Simulation summary

the reaction MoO2F2* → MoOF2* + O* on Mo(110) precovered with 14.3 Al per nm², 1.12 nm² cell by optB88-vdW//rev-vdW-DF2 (remark: the same calculation in rev-vdW-DF2 missed its lab check on clean surfaces' barriers; an adsorbed state may be short-lived; it may split as it lands) -> reaction barrier measured from the adsorbed reactant 0.42 eV
reaction Ru(C2H5)Cp(CO)2* → Ru(cyclo[CCHCHCHCH])(C2H5)(CO)2* + H* on Ru(0001) precovered with 7.5 NH per nm², 1.59 nm² cell by r2SCAN+rVV10//rev-vdW-DF2 (remark: the same calculation in rev-vdW-DF2 missed its lab check on clean surfaces' barriers; the layer has a lower arrangement that the search missed) -> reaction barrier measured from the adsorbed reactant 0.44 eV, saddle-point energy with respect to the gaseous reactant -2.09 eV, change in apparent activation energy relative to the clean surface, both measured from the gas phase 1.08 eV
bond cleavage in CH3CH(CH3)OH* to yield CH3C(CH3)OH* and H* on Rh(111) with an acetylacetonate adlayer of 1.9 ligands nm⁻², 1.57 nm² cell, acac: acetylacetonate by optB88-vdW//rev-vdW-DF2 (remark: the same calculation in rev-vdW-DF2 missed its lab check on clean surfaces' barriers; the barrier may be too high, as the path starts above the reactants' lowest state) -> reaction barrier measured from the adsorbed reactant 1.29 eV
SiHCl3* → SiCl3* + H* step on a NiSi(111) slab with Ni/Si termination and 1.9 Me-amd per nm² already adsorbed, 1.54 nm² cell, Me-amd: N,N'-dimethylacetamidinate by RPBE//rev-vdW-DF2 (remark: the layer rearranges into a higher form than its reference, and a lower one may exist; the search may have missed a lower arrangement of the layer; the reactant is unbound in this method, so this means little) -> reaction barrier measured from the adsorbed reactant 0.15 eV
the reaction RuH2(PF3)4* → RuH(PF3)4* + H* on Al-terminated RuAl(100) precovered with 14.9 Al per nm², 1.61 nm² cell by r2SCAN+rVV10//rev-vdW-DF2 (remark: the same calculation in rev-vdW-DF2 missed its lab check on clean surfaces' barriers; the layer is metastable) -> reaction barrier measured from the adsorbed reactant 0.18 eV, saddle-point energy with respect to the gaseous reactant -0.49 eV
the reaction CH3C(C)OH* → CH2C(C)OH* + H* on Ir(100) by optB88-vdW//rev-vdW-DF2 (remark: the same calculation in rev-vdW-DF2 missed its lab check) -> reaction barrier measured from the adsorbed reactant 1.06 eV
the reaction Al(C2H5)Cl* → Al(C2H5)* + Cl* on Al-terminated NiAl(100) by optB88-vdW//rev-vdW-DF2 (remark: the same calculation in rev-vdW-DF2 missed its lab check) -> reaction barrier measured from the adsorbed reactant 0.09 eV
hydrogen transfer from adsorbed SiH2F to the Si-terminated HfSi(210) surface (b < c < a setting) to form adsorbed SiHF by rev-vdW-DF2 (remark: this method missed its lab check) -> reaction barrier measured from the adsorbed reactant 0.26 eV
the reaction Cu(hfac)(cod)* → Cu(cyclo[CCH2CH2CHCHCH2CH2CH])(hfac)* + H* on Al-terminated θ-CuAl2(001), cod: 1,5-cyclooctadiene, hfac: hexafluoroacetylacetonate by rev-vdW-DF2 (remark: this method missed its lab check; a bond is so stretched that an adsorbate may be little more than its pieces; a lower path, on which other bonds change too, may exist; it probably has a faster way to split) -> reaction barrier measured from the adsorbed reactant 1.46 eV
elementary reaction SiCl4* → SiCl3* + Cl* on Si-terminated MoSi2(112) (tetragonal phase) at a preadsorbed Si coverage of 16.9 nm⁻², 1.24 nm² cell by optB88-vdW//rev-vdW-DF2 (remark: the same calculation in rev-vdW-DF2 missed its lab check on clean surfaces' barriers; the surface itself rearranges; the layer rearranges into a lower form than its reference; the layer has a lower arrangement that the search missed; counts from the reactant's rearranged layer; DFT didn't follow the whole path) -> reaction barrier measured from the adsorbed reactant 0.42 eV
the reaction SiH3CH3* → CH3* + SiH3* on Si-terminated CoSi2(111) precovered with 1.8 PF3 per nm², 1.12 nm² cell by rev-vdW-DF2 (remark: this method missed its lab check on clean surfaces' barriers) -> reaction barrier measured from the adsorbed reactant 1.65 eV, reverse barrier height, E_b,rev, from products at infinite separation on the surface 2.25 eV, saddle-point energy with respect to the gaseous reactant 1.32 eV, change in apparent activation energy relative to the clean surface, both measured from the gas phase -0.11 eV
the reaction Ti(cyclo[CCHCHCHCH])(CH3)2(Cp)* → Ti(CH3)2(Cp)* + cyclo[CCHCHCHCH]* on Si-terminated TiSi(210) (axes b < c < a) by rev-vdW-DF2 (remark: this method missed its lab check; an adsorbate's ring lies on the surface, and has nearly left its metal) -> reaction barrier measured from the adsorbed reactant 0.90 eV
the reaction Al(CH3CH(CH2)CH3)2(dmap)* → Al(CH3CH(CH2)CH3)2* + dmap* on Al/Cu-terminated η2-CuAl(001) (axes b < c < a), dmap: 1-dimethylamino-2-propoxide by r2SCAN+rVV10//rev-vdW-DF2 (remark: the same calculation in rev-vdW-DF2 missed its lab check; the barrier may be far too high, as the path may not begin at the reactant's lowest pose) -> reaction barrier measured from the adsorbed reactant 1.74 eV, saddle-point energy with respect to the gaseous reactant -0.78 eV